Calculated properties

## Ta3CP [P63mc]
r²SCAN results
net magnetic moment: 0.0 μB per atom

## GdPb8Ge [Cmcm]
r²SCAN results
net magnetic moment: 0.0 μB per atom

## HoGaO3 [Cmcm]
r²SCAN results
remark: 4f moments left out
net magnetic moment: 0.0 μB per atom

## KTl [No. 160]
r²SCAN results
net magnetic moment: 0.1 μB per atom

## RbPt3B2 [No. 191]
r²SCAN results
net magnetic moment: 0.0 μB per atom

## V2Mn4BeB2 [No. 140]
r²SCAN results
net magnetic moment: 0.0 μB per atom

## EuNi5H3 [P6mm]
r²SCAN results
net magnetic moment: 0.0 μB per atom

## TmAgF4 [No. 63]
r²SCAN results
remark: 4f moments left out
net magnetic moment: 0.0 μB per atom

## BiSb3S6 [No. 26]
r2SCAN+D4 results
net magnetic moment: 0.0 μB per atom

## Pd4Pt3Cu4 [No. 71]
r²SCAN results
net magnetic moment: 0.0 μB per atom

## NaCaFeF6 [P-31c]
r2SCAN+U results
remark: the magnetic order is undecided
net magnetic moment: 0.0 μB per atom

## Li3CaMnN3 [No. 148]
r²SCAN results
net magnetic moment: 0.0 μB per atom

## CoRh [No. 59]
PBEsol results
net magnetic moment: 1.0 μB per atom

## Cu2AlBS4 [Pmn21]
r2SCAN+rVV10 results
net magnetic moment: 0.0 μB per atom

## B3O3N [No. 160]
PBE results
net magnetic moment: 0.0 μB per atom

## Cr2Be3B [No. 194]
r²SCAN results
net magnetic moment: 0.0 μB per atom

## SrPtIn2 [No. 63]
r²SCAN results
net magnetic moment: 0.0 μB per atom

## Be2ReO5F [No. 2]
r2SCAN+rVV10 results
net magnetic moment: 0.0 μB per atom

## antimony telluroiodide (SbTeI) [No. 12]
r²SCAN results
net magnetic moment: 0.0 μB per atom

## CsKSnI6 [No. 8]
r2SCAN+rVV10 results
net magnetic moment: 0.0 μB per atom

## BaSbO3 [No. 12]
r²SCAN results
net magnetic moment: 0.0 μB per atom

## Y2SbS3I3 [P21/m]
r2SCAN+D4 results
net magnetic moment: 0.0 μB per atom

## CsNaCrO4 [No. 143]
r²SCAN results
net magnetic moment: 0.0 μB per atom

## Ba2YCuS4 [No. 12]
r²SCAN results
net magnetic moment: 0.0 μB per atom